Within r2SCAN+U, monoclinic Li$_{3}$Ti$_{2}$O$_{5}$ (space group C2/m, monoclinic) is found to have a magnetic moment of 0.00 μB/atom.
Within r2SCAN+U, TiNb3O6 (space group R-3) is found to have a magnetic moment of 0.00 μB/atom.
tetragonal HgCd$_{2}$ (space group I4/mmm, tetragonal) was studied in r2SCAN+rVV10, where its magnetic moment equals 0.00 μB/atom.
Within r2SCAN+U, NaMnF3 (space group Pnma) is found to have a magnetic moment of 0.00 μB/atom.
rhombohedral FeSc(BO$_{3}$)$_{2}$ (space group R$\bar{3}$, rhombohedral) was studied in r2SCAN+U, where its magnetic moment equals 0.00 μB/atom.
hexagonal HfTi$_{2}$ (space group P6/mmm, hexagonal) was studied in r2SCAN, where its magnetic moment equals 0.00 μB/atom.
monoclinic LuZn$_{3}$Hf$_{3}$F$_{21}$ (space group C2/c, monoclinic) was studied in PBE0, where its magnetic moment equals 0.00 μB/atom.
monoclinic CsW(O$_{2}$)F$_{5}$ (space group C2, monoclinic) was studied in r2SCAN+rVV10, where its magnetic moment equals 0.00 μB/atom.